Q: What does revPBE give for the (110) surface of Cd2SSe (P4/mmm) (8.3 Å film) (remark: doubtful: it includes the strain energy of another functional's geometry)?
A: The surface formation energy is 0.08 J/m^2.

Q: What does DFT (LDA) give for the (11-20) surface of VBC (P-6m2) (6.9 Å film)?
A: The surface formation energy is 2.22 J/m^2.